Computed values

Task: estimate the r²SCAN result for the Rh2Ge3 (20-21) surface (space group #194).
Answer: surface energy 1.2 J/m^2

Q: What does r²SCAN give for the 8-MnP4 (001) surface (spin-paired calculation)?
A: The surface energy is 1.0 J/m^2.

Q: What does r²SCAN give for the Ba8Sr8PbTi15O48 (001) surface (space group #44) (differently terminated) (remark: may be polar)?
A: The surface energy is 1.3 J/m^2.

Task: estimate the r²SCAN result for the AgSi26C27 (311) surface (space group #216).
Answer: surface energy 3.4 J/m^2

Task: estimate the r²SCAN result for the Sc2V3O8 (31-1) surface (space group #12).
Answer: surface energy 1.2 J/m^2

Q: What does r2SCAN+rVV10 give for the ScRh3 (211) surface (space group #221)?
A: The surface energy is 2.6 J/m^2.

Q: What does r²SCAN give for the Ac2InTe (010) surface (space group #63)?
A: The surface energy is 0.4 J/m^2.

Task: estimate the r²SCAN result for the PbSi7N10 (010) surface (space group #7).
Answer: surface energy 2.0 J/m^2

Q: What does r²SCAN give for the MoCoP (112) surface (space group #62)?
A: The surface energy is 2.1 J/m^2.

Q: What does r2SCAN+rVV10 give for the Sc3SbS (102) surface (space group #62)?
A: The surface energy is 1.3 J/m^2.

Q: What does r²SCAN give for the delta-Ni2Si (101) surface (spin-paired calculation)?
A: The surface energy is 2.0 J/m^2.

Task: estimate the r²SCAN result for the (102) surface of CuZn2AlSe4 (space group I-42m).
Answer: surface energy 0.5 J/m^2

Q: What does r²SCAN give for the (10-11) surface of Zr3Ti2Ga3 (space group P63/mcm)?
A: The surface energy is 2.0 J/m^2.

Task: estimate the r²SCAN result for the (110) surface of ScRh16Pt7 (space group Cm).
Answer: surface energy 2.4 J/m^2

Q: What does r²SCAN give for the spinel Ni2GeO4 (100) surface (remark: may be polar)?
A: The surface energy is 1.5 J/m^2.

Task: estimate the r2SCAN+rVV10 result for the MnSnI4 (201) surface (space group #12) (remark: perhaps lowered by a distortion).
Answer: surface energy 0.2 J/m^2

Task: estimate the GGA-PBEsol result for the Sc2RuSi2 (20-1) surface (space group #12).
Answer: surface energy 1.4 J/m^2

Task: estimate the r2SCAN+rVV10 result for the Th3RuTe2 (010) surface (space group #63).
Answer: surface energy 0.8 J/m^2

Q: What does r²SCAN give for the K2Cu5Te5 (130) surface (space group #63)?
A: The surface energy is 0.3 J/m^2.

Task: estimate the r²SCAN result for the (0001) surface of TaRu3 (space group P-6m2).
Answer: surface energy 2.6 J/m^2

Task: estimate the r²SCAN result for the Sc2Ir5GaB2 (110) surface (space group #127).
Answer: surface energy 2.3 J/m^2

Q: What does r²SCAN give for the (010) surface of SmCu6In6 (space group Immm)?
A: The surface energy is 1.0 J/m^2.

Q: What does r²SCAN give for the full-Heusler ScPd2Sn (111) surface?
A: The surface energy is 1.4 J/m^2.

Task: estimate the r²SCAN result for the Ag2HgSiSe3S (110) surface (space group #8).
Answer: surface energy 0.3 J/m^2